Calculated properties

HfIrNi [P21/m] / AM05 / density of states within about 0.4 eV of the Fermi level: 0.730 states/eV per atom
Sc5Si6 [P2/m, No. 10], magnesium-on-scandium substitution (Mg_Sc) (site 2 of 3), on 1 of 20 sublattice sites / DFT-PBEsol / density of states within about 0.4 eV of the Fermi level: 0.441 states/eV per atom